Simulation summary

amorphous Ga-Zn oxide (Ga:Zn = 1:1), Zn atom (neighbours O at 1.89, 1.92, 2.06 and 2.48 Å; nearest metal Ga at 2.90 Å; 3.07 Å from the defect) at an O vacancy (charge +2; the missing O was bonded to 1 Ga and 3 Zn; nearest metals Ga at 2.2 Å, Zn at 2.7 Å, Zn at 2.8 Å, Zn at 2.8 Å and Zn at 3.1 Å)
functional: r2SCAN ΔSCF
remark: not checked against measurements; a learned potential made the glass; includes a lasting rearrangement of the glass; without the cell's charged background, about 0.2 eV higher per unit of positive charge
ΔEB(Zn 2p) with respect to the pristine-film Zn average: 0.65 eV

amorphous In-Zn mixed oxide with a molar In-to-Zn ratio of 1:5, Zn atom (neighbours O at 1.94, 1.95, 1.99 and 2.04 Å; nearest metal Zn at 2.76 Å; 2.49 Å from the defect) at interstitial H (charge +1; as a hydroxyl; nearest metals Zn at 2.2 Å, Zn at 2.4 Å, Zn at 2.5 Å, Zn at 2.6 Å and Zn at 3.0 Å)
functional: LAK ΔSCF on r2SCAN geometries
remark: not checked against measurements; a learned potential made the glass; includes a lasting rearrangement of the glass; without the cell's charged background, about 0.2 eV higher per unit of positive charge
ΔEB(Zn 2p) with respect to the pristine-film Zn average: 0.30 eV

a-In–Ga–Zn–O with cation ratio In:Ga:Zn = 3:1:1, Zn atom (neighbours O at 1.93, 2.02 and 2.06 Å; H at 1.63 Å; nearest metal Zn at 3.20 Å; 1.63 Å from the defect) at an O vacancy holding one H (charge -1; as H on metal; the missing O was bonded to 2 In and 2 Zn; nearest metals Zn at 1.7 Å, In at 1.9 Å, Zn at 2.2 Å, In at 2.4 Å and Zn at 3.3 Å)
functional: r2SCAN ΔSCF
remark: not checked against measurements; a learned potential made the glass; it may ionize in a larger cell; metals trap two of the electrons, and in HSE06 such forms are almost never as stable as charge +1; without the cell's charged background, about 0.2 eV higher per unit of positive charge
ΔEB(Zn 2p) with respect to the pristine-film Zn average: 0.18 eV

a-In–Ga–Zn–O with cation ratio In:Ga:Zn = 1:3:6, Zn atom (with a share of the trapped electrons; neighbours O at 1.97, 2.09 and 2.21 Å; nearest metal Ga at 2.55 Å; 1.3 Å from the defect) at an O vacancy with one H 2.5 Å away (charge -1; as H on metal; the missing O was bonded to 1 Ga and 2 Zn; the metals nearest to the vacant site are Zn at 1.3 Å, Ga at 1.7 Å, Ga at 2.8 Å, Zn at 2.9 Å and Zn at 3.4 Å)
functional: LAK ΔSCF on r2SCAN geometries
remark: not checked against measurements; a learned potential made the glass; metals trap two of the electrons, and in HSE06 such forms are almost never as stable as charge +1; without the cell's charged background, about 0.2 eV higher per unit of positive charge
ΔEB(Zn 2p) with respect to the pristine-film Zn average: 0.03 eV

amorphous Ga-Zn mixed oxide with a molar Ga-to-Zn ratio of 1:5, Zn atom (neighbours O at 1.93, 2.08 and 2.09 Å; H at 1.63 and 2.19 Å; nearest metal Zn at 2.72 Å; 1.63 Å from the defect) at an O vacancy holding two H (charge 0; as two H on metals; the missing O was bonded to 4 Zn; nearest metals Zn at 2.0 Å, Zn at 2.1 Å, Zn at 2.4 Å, Zn at 2.8 Å and Zn at 2.9 Å)
functional: r2SCAN ΔSCF
remark: not checked against measurements; a learned potential made the glass; includes a lasting rearrangement of the glass
ΔEB(Zn 2p) with respect to the pristine-film Zn average: 0.60 eV

a-In–Ga–Zn–O with cation ratio In:Ga:Zn = 2:1:3, Zn atom (neighbours O at 1.88, 1.99, 2.00 and 2.03 Å; nearest metal Zn at 2.76 Å), defect-free, quenched sample 5
functional: LAK ΔSCF on r2SCAN geometries
remark: not checked against measurements; a learned potential made the glass
ΔEB(Zn 2p) with respect to the pristine-film Zn average: -0.22 eV

sphalerite (zinc sulphide), V_S-V_S, charge 0, atom: Zn with 3 S at 2.26 to 2.27 Å, 2.7 Å from the defect
functional: PBEsol ΔSCF on r2SCAN geometries
remark: such values missed their lab check, which had only other elements
Zn 2p XPS chemical shift relative to the defect-free host: 0.48 eV

a-In–Ga–Zn–O with cation ratio In:Ga:Zn = 2:3:1, Zn atom (with a share of the trapped electrons; neighbours O at 2.04, 2.05 and 2.29 Å; nearest metal Ga at 2.54 Å; 1.56 Å from the defect) at an O vacancy with one H 2.5 Å away (charge -1; as H on metal; the missing O was bonded to 2 Ga and 1 Zn; the metals nearest to the vacant site are Ga at 1.4 Å, Zn at 1.6 Å, Ga at 2.9 Å, Ga at 3.4 Å and Zn at 3.4 Å)
functional: LAK ΔSCF on r2SCAN geometries
remark: not checked against measurements; a learned potential made the glass; metals trap two of the electrons, and in HSE06 such forms are almost never as stable as charge +1; without the cell's charged background, about 0.2 eV higher per unit of positive charge
ΔEB(Zn 2p) with respect to the pristine-film Zn average: 0.05 eV